Relaxed structures from a DFT study of K on Mg's site in Mg3CdTe4 (P-43m)

They can include metastable forms and reference structures, such as a clean host or a free molecule. Learned potentials proposed many of the starting structures, and made any amorphous part.

A periodic cell (Cd6KMg17Te24, charge -1), relaxed in r2SCAN+rVV10:
48
Lattice="6.4584 -6.4584 6.4584 6.4584 -6.4584 -6.4584 6.4584 12.9167 0" pbc="T T T"
Te 8.293 -5.006 -5.044
Te 11.251 -1.617 -4.853
Te 8.119 1.608 -4.87
Te 11.256 4.837 -4.879
Mg 9.742 -6.48 -3.274
K 6.457 -3.193 -3.178
Mg 12.889 -3.149 -3.232
Mg 9.756 0.073 -3.211
Mg 6.505 3.154 -3.233
Mg 12.878 3.294 -3.249
Mg 9.633 6.38 -3.214
Te 8.052 -8.046 -1.698
Te 11.262 -4.75 -1.689
Te 4.866 1.571 -1.689
Te 14.547 -1.616 -1.628
Te 11.325 1.709 -1.606
Te 8.067 4.745 -1.607
Te 8.379 -1.398 -1.397
Te 11.033 7.856 -1.421
Cd 12.883 -6.413 -0.08
Mg 3.289 3.189 -0.079
Mg 16.085 3.255 -0.087
Mg 16.144 -3.236 -0.029
Cd 12.909 0.007 0.007
Mg 9.691 3.223 0.046
Cd 6.474 6.442 -0.001
Mg 9.757 -3.21 0.08
Cd 6.491 0.034 0.057
Cd 12.89 6.405 0.051
Mg 9.635 9.646 0.067
Te 11.056 -7.895 1.394
Te 8.051 -4.788 1.62
Te 4.859 -1.677 1.623
Te 14.588 1.613 1.612
Te 11.361 -1.636 1.711
Te 8.085 1.692 1.716
Te 11.289 4.759 1.716
Te 8.029 8.078 1.703
Mg 9.628 -6.437 3.183
Mg 6.459 -3.23 3.246
Mg 9.683 -0.012 3.224
Mg 12.942 3.144 3.229
Mg 9.696 6.46 3.231
Te 8.105 -1.635 4.821
Te 11.284 1.603 4.828
Te 14.579 4.739 4.769
Te 11.281 8.084 4.822
Cd 12.961 6.401 6.38

A periodic cell (Cd6KMg17Te24, charge +1), relaxed in r2SCAN+rVV10:
48
Lattice="6.4584 -6.4584 6.4584 6.4584 -6.4584 -6.4584 6.4584 12.9167 0" pbc="T T T"
Te 8.461 -5.065 -5.085
Te 11.293 4.869 -4.86
Te 11.279 -1.584 -4.829
Te 8.157 1.659 -4.843
K 6.019 -3.617 -3.393
Mg 9.562 6.332 -3.275
Mg 9.804 -6.489 -3.157
Mg 9.679 0.002 -3.2
Mg 12.828 3.246 -3.224
Te 11.299 -4.709 -1.671
Te 8.109 -1.66 -1.691
Te 4.914 1.605 -1.669
Te 14.487 4.861 -1.692
Te 11.304 -11.27 -1.606
Te 14.559 -1.63 -1.641
Te 11.274 1.635 -1.619
Te 8.032 4.762 -1.588
Te 10.805 7.661 -1.18
Cd 12.979 -6.334 -0.073
Mg 3.357 3.289 -0.089
Mg 16.076 3.252 -0.086
Mg 9.696 -3.15 -0.013
Mg 16.172 -3.206 -0.031
Cd 6.567 -0.025 -0.043
Cd 12.923 -0.006 -0.022
Mg 9.688 3.205 0.009
Cd 6.458 6.479 0.014
Cd 12.951 6.38 0.105
Mg 9.571 9.745 0.158
Te 11.004 -7.749 1.331
Te 8.054 -4.752 1.612
Te 4.892 -1.637 1.607
Te 11.307 -1.612 1.641
Te 8.101 1.638 1.649
Te 14.583 1.631 1.604
Te 11.261 4.753 1.711
Te 8.033 8.072 1.736
Mg 12.926 -3.256 3.159
Mg 9.703 0.006 3.221
Mg 12.941 3.153 3.233
Mg 6.478 3.287 3.174
Mg 9.634 -6.367 3.261
Mg 6.457 -3.205 3.285
Mg 9.708 6.466 3.267
Te 8.109 -1.613 4.824
Te 11.289 1.625 4.825
Te 14.586 4.767 4.773
Cd 6.515 -6.484 6.407

A periodic cell (Cd6KMg17Te24, charge +1, atomic moments summing to 1.2 μB), relaxed in r2SCAN+rVV10:
48
Lattice="6.4584 -6.4584 6.4584 6.4584 -6.4584 -6.4584 6.4584 12.9167 0" pbc="T T T"
Te 8.471 -5.067 -5.11
Te 11.302 4.868 -4.855
Te 11.29 -1.593 -4.81
Te 8.149 1.674 -4.831
K 6.051 -3.627 -3.426
Mg 9.557 6.328 -3.274
Mg 9.814 -6.507 -3.179
Mg 9.675 0.001 -3.203
Mg 12.829 3.241 -3.214
Te 11.289 -4.74 -1.654
Te 8.103 -1.66 -1.688
Te 14.479 4.883 -1.702
Te 11.302 -11.267 -1.611
Te 14.559 -1.633 -1.638
Te 4.884 1.61 -1.646
Te 11.262 1.635 -1.612
Te 8.029 4.753 -1.582
Te 10.81 7.667 -1.182
Cd 13.01 -6.343 -0.065
Mg 3.353 3.322 -0.088
Mg 16.066 3.255 -0.102
Mg 9.683 -3.164 -0.013
Mg 16.177 -3.201 -0.029
Cd 6.554 -0.031 -0.042
Cd 12.924 -0.002 -0.023
Mg 9.691 3.21 0.026
Cd 6.463 6.476 0.021
Cd 12.953 6.385 0.125
Mg 9.574 9.749 0.165
Te 11.008 -7.746 1.313
Te 8.055 -4.746 1.617
Te 4.893 -1.639 1.611
Te 11.299 -1.615 1.631
Te 8.096 1.629 1.647
Te 14.584 1.632 1.6
Te 11.268 4.756 1.721
Te 8.032 8.08 1.738
Mg 9.628 -6.346 3.241
Mg 12.913 -3.246 3.175
Mg 9.705 0.006 3.219
Mg 12.944 3.152 3.237
Mg 6.484 3.269 3.189
Mg 6.456 -3.207 3.265
Mg 9.706 6.467 3.265
Te 8.146 -8.144 4.764
Te 8.111 -1.61 4.812
Te 11.29 1.621 4.833
Cd 6.506 -6.49 6.391

A periodic cell (Cd6KMg17Te24, charge +3), relaxed in r2SCAN+rVV10 with forces of up to 0.21 eV/Å left:
48
Lattice="6.4584 -6.4584 6.4584 6.4584 -6.4584 -6.4584 6.4584 12.9167 0" pbc="T T T"
Te 11.362 4.811 -4.781
Te 8.21 1.592 -4.715
Te 8.098 -4.207 -4.244
Mg 9.855 -0.155 -3.32
Mg 9.601 6.316 -3.284
Mg 12.847 3.128 -3.162
Mg 9.682 -6.269 -3.088
K 5.059 -3.082 -3.097
Te 8.193 -2.184 -2.222
Te 11.539 -4.777 -1.704
Te 1.774 -1.627 -1.69
Te 8.086 4.693 -1.664
Te 14.477 4.877 -1.727
Te 11.285 1.495 -1.599
Te 4.747 1.666 -1.638
Te 14.722 -1.629 -1.548
Te 10.764 7.573 -1.068
Mg 9.817 -3.295 -0.152
Mg 16.083 3.26 -0.156
Cd 13.215 -6.374 -0.057
Cd 6.566 6.458 -0.091
Cd 13.012 -0.038 0.01
Mg 9.755 3.188 -0.044
Mg 16.221 -3.303 0.062
Mg 3.298 3.322 0.135
Cd 12.975 6.325 0.121
Mg 9.53 9.728 0.231
Cd 6.132 0.364 0.349
Te 10.895 -7.491 1.067
Te 7.973 -4.625 1.482
Te 11.316 -1.691 1.549
Te 8.251 1.552 1.612
Te 14.681 1.654 1.605
Te 5.087 4.798 1.591
Te 4.705 -1.549 1.73
Te 11.299 4.7 1.736
Te 8.045 8.022 1.752
Mg 9.514 -6.203 3.134
Mg 12.893 -3.29 3.167
Mg 6.492 -3.076 3.229
Mg 9.83 -0.077 3.233
Mg 13.032 3.146 3.241
Mg 6.749 3.284 3.201
Mg 9.764 6.457 3.255
Te 4.903 -4.738 4.786
Te 8.221 -1.662 4.832
Te 11.354 1.628 4.822
Cd 12.63 6.132 6.1

A periodic cell (Cd6KMg17Te24, atomic moments summing to 0.6 μB), relaxed in r2SCAN+rVV10:
48
Lattice="6.4584 -6.4584 6.4584 6.4584 -6.4584 -6.4584 6.4584 12.9167 0" pbc="T T T"
Te 8.415 -5.025 -5.06
Te 11.288 4.873 -4.867
Te 11.274 -1.589 -4.828
Te 8.157 1.653 -4.848
K 6.062 -3.613 -3.379
Mg 9.568 6.339 -3.252
Mg 9.791 -6.477 -3.196
Mg 9.666 -0.01 -3.185
Mg 12.823 3.256 -3.219
Te 11.293 -4.72 -1.671
Te 8.099 -1.662 -1.682
Te 4.899 1.606 -1.673
Te 14.487 4.871 -1.701
Te 11.301 -11.271 -1.608
Te 14.56 -1.629 -1.648
Te 11.262 1.643 -1.613
Te 8.024 4.748 -1.6
Te 10.831 7.689 -1.198
Cd 12.958 -6.35 -0.07
Cd 0.081 -0.022 -0.06
Mg 3.343 3.262 -0.083
Mg 16.083 3.278 -0.09
Mg 16.172 -3.207 -0.032
Mg 9.683 -3.149 -0.022
Cd 6.556 -0.032 -0.043
Cd 12.921 -0.003 -0.022
Mg 9.684 3.219 0.026
Cd 6.47 6.473 0.02
Cd 12.953 6.394 0.11
Mg 9.588 9.748 0.148
Te 11.037 -7.792 1.356
Te 8.068 -4.752 1.622
Te 4.891 -1.638 1.627
Te 11.306 -1.617 1.639
Te 14.589 1.627 1.596
Te 8.093 1.638 1.652
Te 11.277 4.758 1.716
Te 8.031 8.093 1.736
Mg 9.646 -6.379 3.235
Mg 12.921 -3.27 3.165
Mg 9.696 0.003 3.221
Mg 12.947 3.15 3.23
Mg 6.466 3.279 3.179
Mg 6.462 -3.209 3.267
Mg 9.712 6.473 3.256
Te 8.114 -1.616 4.827
Te 11.295 1.617 4.827
Te 14.587 4.764 4.763

A periodic cell (Cd6KMg17Te24, charge +2, atomic moments summing to 0.6 μB), relaxed in r2SCAN+rVV10 with forces of up to 0.19 eV/Å left:
48
Lattice="6.4584 -6.4584 6.4584 6.4584 -6.4584 -6.4584 6.4584 12.9167 0" pbc="T T T"
Te 11.317 4.807 -4.795
Te 8.204 1.584 -4.724
Te 8.144 -4.196 -4.227
Mg 9.874 -0.133 -3.329
Mg 12.825 3.144 -3.168
Mg 9.598 6.333 -3.246
Mg 9.7 -6.283 -3.052
K 5.14 -3.058 -3.093
Te 8.244 -2.172 -2.209
Te 11.57 -4.776 -1.717
Te 1.756 -1.632 -1.689
Te 8.076 4.672 -1.674
Te 14.45 4.876 -1.744
Te 14.719 -1.627 -1.576
Te 11.279 1.507 -1.582
Te 4.726 1.642 -1.633
Te 10.817 7.602 -1.101
Cd 13.184 -6.381 -0.056
Mg 9.842 -3.33 -0.145
Mg 16.056 3.294 -0.146
Cd 6.614 6.475 -0.1
Mg 16.203 -3.31 0.042
Cd 13.019 -0.044 0.009
Mg 9.757 3.21 -0.028
Mg 3.314 3.333 0.131
Cd 12.985 6.324 0.139
Mg 9.542 9.695 0.202
Cd 6.128 0.357 0.354
Te 10.89 -7.516 1.095
Te 7.971 -4.608 1.498
Te 11.324 -1.7 1.553
Te 8.246 1.551 1.616
Te 14.673 1.648 1.609
Te 5.097 4.827 1.57
Te 4.686 -1.55 1.724
Te 11.321 4.705 1.739
Te 8.031 8.049 1.761
Mg 9.503 -6.222 3.112
Mg 12.884 -3.313 3.185
Mg 6.473 -3.075 3.228
Mg 9.824 -0.091 3.234
Mg 13.01 3.131 3.248
Mg 6.722 3.295 3.185
Mg 9.765 6.463 3.227
Te 4.877 -4.729 4.794
Te 8.21 -1.672 4.839
Te 11.348 1.602 4.829
Cd 12.603 6.123 6.09

A periodic cell (Cd6KMg17Te24, charge +2, atomic moments summing to 1.7 μB), relaxed in r2SCAN+rVV10:
48
Lattice="6.4584 -6.4584 6.4584 6.4584 -6.4584 -6.4584 6.4584 12.9167 0" pbc="T T T"
Te 8.571 -5.138 -5.199
Te 8.177 1.696 -4.78
Te 11.329 4.877 -4.831
Te 11.299 -1.614 -4.74
K 6.004 -3.717 -3.641
Mg 9.532 6.307 -3.292
Mg 9.658 -0.019 -3.158
Mg 12.832 3.218 -3.2
Mg 9.84 -6.527 -3.14
Te 8.014 -1.737 -1.766
Te 4.907 1.615 -1.651
Te 14.456 4.906 -1.699
Te 11.301 -11.256 -1.594
Te 11.285 -4.763 -1.596
Te 14.57 -1.64 -1.609
Te 11.257 1.633 -1.588
Te 8.037 4.767 -1.55
Te 10.81 7.682 -1.209
Cd 6.577 -0.058 -0.067
Mg 16.024 3.248 -0.128
Mg 3.412 3.376 -0.105
Cd 13.117 -6.309 -0.048
Mg 16.198 -3.197 -0.004
Mg 9.648 -3.118 -0.03
Cd 12.924 -0.003 -0.019
Mg 9.686 3.204 0.059
Cd 12.94 6.394 0.145
Cd 6.444 6.46 0.058
Mg 9.55 9.758 0.16
Te 10.967 -7.645 1.231
Te 8.038 -4.718 1.602
Te 4.885 -1.637 1.598
Te 11.285 -1.604 1.622
Te 8.083 1.601 1.645
Te 14.589 1.647 1.611
Te 11.267 4.772 1.731
Te 8.04 8.068 1.745
Mg 12.908 -3.206 3.176
Mg 9.719 0.022 3.222
Mg 12.925 3.146 3.243
Mg 6.514 3.233 3.231
Mg 9.606 -6.289 3.255
Mg 6.445 -3.2 3.276
Mg 9.703 6.459 3.29
Te 8.15 -8.133 4.74
Te 8.119 -1.611 4.813
Te 11.3 1.616 4.862
Cd 12.942 6.395 6.356

A periodic cell (Cd6KMg17Te24, charge +1), relaxed in r2SCAN+rVV10 with forces of up to 0.27 eV/Å left:
48
Lattice="6.4584 -6.4584 6.4584 6.4584 -6.4584 -6.4584 6.4584 12.9167 0" pbc="T T T"
Te 8.135 1.496 -4.783
Te 11.272 4.764 -4.838
Te 8.114 -4.202 -4.223
Mg 9.999 -0.091 -3.493
Mg 9.699 6.489 -3.296
Mg 6.479 3.133 -3.246
Mg 12.894 3.197 -3.203
Mg 9.609 -6.335 -3.092
Te 8.647 -2.224 -2.264
Te 8.179 4.735 -1.779
Te 11.589 -5.006 -1.699
K 5.549 -1.708 -1.722
Te 4.682 1.637 -1.655
Te 14.467 4.851 -1.653
Te 11.199 8.062 -1.675
Te 14.664 -1.644 -1.577
Te 11.288 1.526 -1.648
Cd 6.628 6.451 -0.22
Mg 9.926 -3.504 -0.11
Mg 9.737 3.214 -0.08
Cd 12.755 6.45 -0.062
Mg 16.143 -3.363 0.025
Cd 12.938 -0.071 0.001
Mg 16.077 3.292 -0.022
Mg 9.553 9.48 -0.003
Cd 12.975 -6.656 0.094
Mg 3.231 3.286 0.115
Cd 5.925 0.63 0.646
Te 5.157 4.744 1.444
Te 7.958 -4.701 1.457
Te 11.171 -8.097 1.599
Te 11.298 -1.765 1.569
Te 14.542 1.612 1.569
Te 11.267 4.775 1.643
Te 4.609 -1.608 1.668
Te 8.254 1.601 1.659
Te 8.009 8.022 1.675
Mg 9.513 -6.378 2.956
Mg 6.446 -3.14 3.175
Mg 9.77 -0.151 3.243
Mg 12.946 3.184 3.174
Mg 9.692 6.444 3.196
Mg 6.636 3.249 3.268
Te 8.153 -8.096 4.757
Te 4.791 -4.74 4.755
Te 8.138 -1.717 4.825
Te 11.31 1.597 4.774
Cd 12.529 6.104 6.036

A periodic cell (Cd6KMg17Te24, net moment 1 μB), relaxed in HSE06 with forces of up to 0.11 eV/Å left:
48
Lattice="6.4584 -6.4584 6.4584 6.4584 -6.4584 -6.4584 6.4584 12.9167 0" pbc="T T T"
Te 8.291 -4.947 -5.018
Te 8.145 1.641 -4.866
Te 11.3 4.874 -4.893
Te 11.263 -1.612 -4.837
Mg 9.775 -6.433 -3.299
Mg 9.525 6.31 -3.345
Mg 9.669 -0.004 -3.207
Mg 12.817 3.266 -3.227
K 6.084 -3.597 -3.141
Te 8.051 -8.04 -1.752
Te 11.29 -4.76 -1.678
Te 4.894 1.623 -1.686
Te 8.155 -1.595 -1.603
Te 14.555 -1.622 -1.646
Te 11.271 1.65 -1.622
Te 8.049 4.775 -1.584
Te 10.734 7.547 -1.079
Mg 9.663 -9.604 -0.109
Cd 12.929 -6.397 -0.063
Mg 3.3 3.223 -0.075
Mg 9.723 -3.158 -0.022
Mg 16.16 -3.215 -0.033
Cd 6.536 0.008 -0.035
Cd 12.914 -0.001 -0.027
Mg 9.681 3.192 0.034
Cd 6.415 6.462 0.012
Cd 6.626 -6.573 0.147
Mg 9.527 9.808 0.172
Te 11.127 -7.907 1.412
Te 8.085 -4.735 1.631
Te 4.897 -1.651 1.613
Te 14.585 1.656 1.565
Te 11.327 -1.611 1.65
Te 8.087 1.651 1.672
Te 11.27 4.794 1.682
Te 8.012 8.078 1.706
Mg 9.709 -6.393 3.158
Mg 12.942 -3.272 3.166
Mg 9.693 -0.002 3.22
Mg 12.95 3.168 3.212
Mg 6.445 3.275 3.204
Mg 6.464 -3.207 3.266
Mg 9.695 6.481 3.264
Te 8.147 -8.132 4.721
Te 4.837 -4.822 4.827
Te 8.119 -1.615 4.818
Te 11.298 1.639 4.807
Cd 6.563 -6.461 6.37

A periodic cell (Cd6KMg17Te24, charge -1), relaxed in HSE06:
48
Lattice="6.4584 -6.4584 6.4584 6.4584 -6.4584 -6.4584 6.4584 12.9167 0" pbc="T T T"
Te 8.293 -5.006 -5.044
Te 11.251 -1.617 -4.853
Te 8.119 1.608 -4.87
Te 11.256 4.837 -4.879
Mg 9.742 -6.48 -3.274
K 6.457 -3.193 -3.178
Mg 12.889 -3.149 -3.232
Mg 9.756 0.073 -3.211
Mg 6.505 3.154 -3.233
Mg 12.878 3.294 -3.249
Mg 9.633 6.38 -3.214
Te 8.052 -8.046 -1.698
Te 11.262 -4.75 -1.689
Te 4.866 1.571 -1.689
Te 14.547 -1.616 -1.628
Te 11.325 1.709 -1.606
Te 8.067 4.745 -1.607
Te 8.379 -1.398 -1.397
Te 11.033 7.856 -1.421
Cd 12.883 -6.413 -0.08
Mg 3.289 3.189 -0.079
Mg 16.085 3.255 -0.087
Mg 16.144 -3.236 -0.029
Cd 12.909 0.007 0.007
Mg 9.691 3.223 0.046
Cd 6.474 6.442 -0.001
Mg 9.757 -3.21 0.08
Cd 6.491 0.034 0.057
Cd 12.89 6.405 0.051
Mg 9.635 9.646 0.067
Te 11.056 -7.895 1.394
Te 8.051 -4.788 1.62
Te 4.859 -1.677 1.623
Te 14.588 1.613 1.612
Te 11.361 -1.636 1.711
Te 8.085 1.692 1.716
Te 11.289 4.759 1.716
Te 8.029 8.078 1.703
Mg 9.628 -6.437 3.183
Mg 6.459 -3.23 3.246
Mg 9.683 -0.012 3.224
Mg 12.942 3.144 3.229
Mg 9.696 6.46 3.231
Te 8.105 -1.635 4.821
Te 11.284 1.603 4.828
Te 14.579 4.739 4.769
Te 11.281 8.084 4.822
Cd 12.961 6.401 6.38

A periodic cell (Cd6KMg17Te24, net moment 1 μB), relaxed in HSE06 with forces of up to 0.11 eV/Å left:
48
Lattice="6.4584 -6.4584 6.4584 6.4584 -6.4584 -6.4584 6.4584 12.9167 0" pbc="T T T"
Te 8.223 -4.929 -4.95
Te 11.284 -1.64 -4.829
Te 8.149 1.6 -4.819
Te 11.292 4.821 -4.838
K 6.188 -2.909 -3.449
Mg 9.727 -6.465 -3.292
Mg 12.932 -3.172 -3.219
Mg 9.782 0.024 -3.169
Mg 6.501 3.168 -3.223
Mg 12.898 3.249 -3.225
Mg 9.672 6.364 -3.173
Te 8.066 -8.026 -1.668
Te 11.262 -4.778 -1.665
Te 4.902 1.54 -1.665
Te 8.139 11.182 -1.653
Te 14.568 -1.641 -1.591
Te 11.334 1.679 -1.577
Te 8.082 4.736 -1.591
Te 8.305 -1.507 -1.476
Te 11.127 7.936 -1.501
Cd 13.062 -6.334 -0.166
Mg 15.999 3.104 -0.163
Mg 16.185 -3.248 0.001
Cd 0.091 -0.072 -0.008
Cd 12.921 -0.014 0.022
Mg 3.325 3.143 -0.025
Cd 6.497 6.427 0.023
Cd 12.846 6.419 0.037
Mg 9.743 -3.2 0.073
Cd 6.542 -0.025 0.064
Mg 9.69 3.199 0.066
Mg 9.675 9.605 0.08
Te 10.753 -7.575 1.052
Te 8.036 -4.794 1.603
Te 4.853 -1.671 1.634
Te 11.355 -1.648 1.704
Te 8.103 1.642 1.726
Te 14.59 1.585 1.655
Te 11.297 4.761 1.708
Te 8.066 8.057 1.718
Mg 9.72 -0.023 3.25
Mg 12.939 3.154 3.24
Mg 9.535 -6.355 3.301
Mg 6.439 -3.228 3.254
Mg 9.707 6.426 3.257
Te 8.143 -1.691 4.83
Te 11.325 8.042 4.845
Te 11.314 1.592 4.853

A periodic cell (Cd6KMg17Te24, charge +1), relaxed in HSE06:
48
Lattice="6.4584 -6.4584 6.4584 6.4584 -6.4584 -6.4584 6.4584 12.9167 0" pbc="T T T"
Te 8.458 -5.075 -5.091
Te 11.295 4.869 -4.858
Te 11.28 -1.587 -4.829
Te 8.158 1.656 -4.842
K 6.04 -3.638 -3.397
Mg 9.554 6.329 -3.28
Mg 9.805 -6.485 -3.16
Mg 9.678 -0.002 -3.197
Mg 12.829 3.246 -3.221
Te 11.296 -4.715 -1.668
Te 8.107 -1.658 -1.685
Te 4.916 1.607 -1.672
Te 14.491 4.869 -1.692
Te 11.304 -11.273 -1.605
Te 14.559 -1.626 -1.638
Te 11.274 1.637 -1.617
Te 8.031 4.762 -1.588
Te 10.799 7.648 -1.17
Cd 12.982 -6.331 -0.071
Mg 3.359 3.287 -0.088
Mg 16.073 3.251 -0.086
Mg 16.17 -3.207 -0.03
Mg 9.696 -3.145 -0.014
Cd 6.569 -0.023 -0.048
Cd 12.92 -0.006 -0.024
Mg 9.687 3.204 0.01
Cd 6.455 6.478 0.015
Cd 12.961 6.38 0.106
Mg 9.565 9.747 0.162
Te 11 -7.74 1.323
Te 8.052 -4.751 1.61
Te 4.894 -1.638 1.603
Te 11.304 -1.608 1.641
Te 8.101 1.633 1.648
Te 14.58 1.63 1.602
Te 11.263 4.764 1.705
Te 8.029 8.074 1.732
Mg 12.927 -3.253 3.154
Mg 9.704 0.009 3.226
Mg 12.942 3.158 3.229
Mg 6.478 3.284 3.177
Mg 9.636 -6.364 3.263
Mg 6.458 -3.204 3.287
Mg 9.703 6.467 3.267
Te 8.109 -1.614 4.829
Te 11.297 1.63 4.827
Te 14.587 4.773 4.778
Cd 6.509 -6.487 6.405

A periodic cell (Cd6KMg17Te24, charge +1, net moment 2 μB), relaxed in HSE06 with forces of up to 0.11 eV/Å left:
48
Lattice="6.4584 -6.4584 6.4584 6.4584 -6.4584 -6.4584 6.4584 12.9167 0" pbc="T T T"
Te 8.548 -5.167 -5.293
Te 11.291 -1.583 -4.766
Te 8.133 1.665 -4.789
Te 11.287 4.876 -4.843
K 6.147 -3.797 -3.476
Mg 9.49 6.33 -3.323
Mg 9.872 -6.519 -3.181
Mg 9.647 -0.009 -3.152
Mg 12.815 3.236 -3.196
Te 8.007 -8 -1.743
Te 8.064 -1.712 -1.715
Te 11.252 -11.239 -1.631
Te 11.285 -4.752 -1.634
Te 14.554 -1.627 -1.611
Te 4.863 1.593 -1.631
Te 11.255 1.643 -1.588
Te 8.04 4.781 -1.558
Te 10.799 7.634 -1.169
Mg 9.6 -9.591 -0.1
Cd 6.597 -0.043 -0.071
Mg 3.4 3.419 -0.133
Cd 12.977 -6.359 -0.008
Mg 16.149 -3.218 0.002
Mg 9.686 -3.121 -0.035
Cd 12.909 0.004 -0.001
Cd 6.427 6.477 0.035
Mg 9.691 3.211 0.061
Cd 6.581 -6.541 0.175
Mg 9.544 9.778 0.161
Te 11.117 -7.896 1.398
Te 8.074 -4.705 1.629
Te 4.899 -1.646 1.594
Te 14.565 1.678 1.591
Te 11.306 -1.614 1.655
Te 8.081 1.636 1.652
Te 11.279 4.797 1.719
Te 8.018 8.096 1.724
Mg 9.694 -6.353 3.131
Mg 12.903 -3.241 3.217
Mg 9.714 0.033 3.213
Mg 6.474 3.246 3.233
Mg 6.457 -3.198 3.259
Mg 12.935 3.182 3.259
Mg 9.672 6.467 3.269
Te 8.168 -8.091 4.745
Te 8.102 -1.57 4.812
Te 11.292 1.643 4.851
Cd 12.848 6.377 6.292

A periodic cell (Cd6KMg17Te24, charge +3), relaxed in HSE06:
48
Lattice="6.4584 -6.4584 6.4584 6.4584 -6.4584 -6.4584 6.4584 12.9167 0" pbc="T T T"
Te 11.359 4.806 -4.782
Te 8.215 1.601 -4.717
Te 8.137 -4.178 -4.22
Mg 9.861 -0.149 -3.325
Mg 9.594 6.309 -3.284
Mg 12.854 3.126 -3.165
Mg 9.684 -6.271 -3.088
K 5.041 -3.092 -3.116
Te 8.222 -2.199 -2.238
Te 11.52 -4.786 -1.687
Te 1.764 -1.623 -1.693
Te 8.093 4.697 -1.653
Te 14.484 4.88 -1.72
Te 14.719 -1.635 -1.554
Te 11.292 1.496 -1.602
Te 4.747 1.673 -1.639
Te 10.742 7.555 -1.044
Mg 16.078 3.255 -0.157
Cd 13.227 -6.368 -0.063
Mg 9.815 -3.29 -0.144
Cd 6.561 6.452 -0.083
Cd 13.012 -0.044 0.007
Mg 9.756 3.177 -0.043
Mg 16.226 -3.301 0.054
Mg 3.304 3.329 0.13
Cd 12.982 6.325 0.13
Mg 9.529 9.741 0.23
Cd 6.129 0.365 0.343
Te 10.877 -7.469 1.043
Te 7.977 -4.628 1.486
Te 11.321 -1.692 1.552
Te 8.245 1.548 1.615
Te 14.675 1.653 1.608
Te 5.083 4.79 1.6
Te 4.709 -1.545 1.733
Te 11.294 4.709 1.721
Te 8.059 8.023 1.74
Mg 9.513 -6.197 3.138
Mg 12.898 -3.284 3.172
Mg 6.488 -3.079 3.229
Mg 9.833 -0.078 3.231
Mg 13.022 3.15 3.238
Mg 6.739 3.272 3.208
Mg 9.763 6.453 3.256
Te 4.897 -4.738 4.784
Te 8.219 -1.667 4.827
Te 11.357 1.624 4.819
Cd 12.622 6.132 6.099

A periodic cell (Cd6KMg17Te24, charge +3), relaxed in HSE06:
48
Lattice="6.4584 -6.4584 6.4584 6.4584 -6.4584 -6.4584 6.4584 12.9167 0" pbc="T T T"
Te 11.365 4.828 -4.812
Te 8.295 1.65 -4.676
Te 8.16 -4.147 -4.206
Mg 9.912 -0.132 -3.3
Mg 9.577 6.305 -3.301
K 5.078 -3.001 -3.176
Mg 12.85 3.103 -3.225
Mg 9.619 -6.31 -3.084
Te 8.253 -2.173 -2.226
Te 14.357 4.895 -1.775
Te 4.742 1.643 -1.658
Te 14.689 -1.661 -1.561
Te 11.317 1.517 -1.575
Te 8.107 4.683 -1.646
Te 11.445 -4.96 -1.508
Te 10.757 7.598 -1.066
Mg 9.563 -9.551 -0.23
Mg 9.78 -3.264 -0.093
Cd 6.556 6.401 -0.063
Cd 13.465 -6.414 -0.007
Mg 16.257 -3.276 0.036
Cd 13.058 -0.009 0.02
Mg 9.755 3.169 -0.003
Mg 3.345 3.318 0.129
Cd 12.97 6.255 0.224
Mg 9.497 9.806 0.168
Cd 6.128 0.354 0.327
Te 10.95 -7.345 0.93
Te 7.891 -4.577 1.479
Te 11.367 -1.686 1.543
Te 14.729 1.707 1.597
Te 4.662 -1.521 1.717
Te 8.214 1.531 1.653
Te 5.108 4.74 1.657
Te 8.093 8.009 1.677
Te 11.297 4.663 1.777
Mg 9.489 -6.128 3.058
Mg 12.901 -3.287 3.201
Mg 6.403 -3.077 3.232
Mg 9.85 -0.102 3.213
Mg 13 3.089 3.259
Mg 6.681 3.176 3.305
Mg 9.747 6.43 3.252
Te 8.211 -8.045 4.686
Te 4.833 -4.726 4.795
Te 8.256 -1.731 4.785
Te 11.35 1.564 4.851
Cd 12.614 6.145 6.057

A periodic cell (Cd6KMg17Te24, charge +2, net moment 1 μB), relaxed in HSE06:
48
Lattice="6.4584 -6.4584 6.4584 6.4584 -6.4584 -6.4584 6.4584 12.9167 0" pbc="T T T"
Te 8.609 -5.172 -5.231
Te 8.188 1.702 -4.77
Te 11.328 4.875 -4.83
Te 11.305 -1.612 -4.738
K 5.999 -3.718 -3.653
Mg 9.522 6.3 -3.303
Mg 12.832 3.21 -3.201
Mg 9.854 -6.539 -3.124
Mg 9.657 -0.027 -3.148
Te 8.003 -1.747 -1.775
Te 14.456 4.906 -1.697
Te 11.301 -11.25 -1.592
Te 11.28 -4.774 -1.575
Te 14.568 -1.639 -1.607
Te 4.907 1.608 -1.642
Te 11.257 1.633 -1.589
Te 8.045 4.778 -1.547
Te 10.786 7.653 -1.172
Cd 13.148 -6.291 -0.057
Cd 6.588 -0.061 -0.07
Mg 16.007 3.242 -0.137
Mg 3.437 3.388 -0.115
Mg 16.198 -3.199 -0.009
Mg 9.642 -3.105 -0.032
Cd 12.92 -0.004 -0.021
Mg 9.684 3.198 0.058
Cd 6.441 6.462 0.059
Cd 12.958 6.379 0.166
Mg 9.54 9.77 0.178
Te 10.942 -7.601 1.191
Te 8.043 -4.716 1.602
Te 4.881 -1.625 1.595
Te 11.287 -1.606 1.625
Te 8.081 1.6 1.646
Te 14.584 1.652 1.615
Te 11.26 4.78 1.722
Te 8.046 8.067 1.738
Mg 12.909 -3.204 3.183
Mg 9.722 0.025 3.22
Mg 6.511 3.228 3.235
Mg 12.916 3.155 3.242
Mg 9.595 -6.273 3.265
Mg 6.443 -3.195 3.267
Mg 9.697 6.458 3.292
Te 8.154 -8.129 4.747
Te 8.123 -1.617 4.812
Te 11.304 1.616 4.861
Cd 12.927 6.378 6.342
